DFT results

chromium nitride (Cr4N) (Cmmm, #65) / r2SCAN (remark: doubtful) / lowest zone-centre optic mode frequency (negative when imaginary): -89.06 cm^-1